Computed values

## Rh$_2$IrSb [I4/mmm, tetragonal]
r²SCAN results
density of states within about 0.2 eV of the Fermi level: 1.326 states/eV per atom
mean Fermi velocity: 2.505 10⁵ m/s

## Bi$_2$O$_2$Se [I4/mmm, tetragonal], shear strain of +1.5% between the [001] and [110] directions
GGA-PBEsol results
calculated band gap: 0.44 eV

## La$_2$Ru$_2$GeSi [P4mm, tetragonal], under 6 GPa pressure
r²SCAN results
lattice constant a: 4.232 Å
lattice constant c: 6.833 Å
density: 7.879 g/cm³
mean distance to the nearest neighbour: 2.635 Å
shortest distance from Ge to its first shell of neighbours: 2.487 Å
longest distance from Ge to its first shell of neighbours: 2.487 Å

## Rb$_2$Li$_2$ThO$_4$ [C2/m, monoclinic]
DFT-LDA results
energy of formation: -2.59 eV/atom

## Ga$_3$AlSb$_4$ [Amm2, orthorhombic], +2.4% [001] uniaxial strain, lateral dimensions fixed
HSE results
calculated smallest direct gap: 0.680 eV
energy relative to the unstrained cell: 4.466 meV/atom
uniaxial stress, positive in tension: 2.032 GPa

## NaMg2InS4 [I-42m]
HSE results
volume: 24.6 Å³/atom

## YTiS [P4/nmm, tetragonal]
TM results
density of states within about 0.2 eV of the Fermi level: 0.631 states/eV per atom
spin polarisation near the Fermi level: -53.24 %
largest spin moment on one atom: 0.503 μB

## GaAl2PSb2 [Imm2]
DD-PBE0 results
calculated band gap: 0.92 eV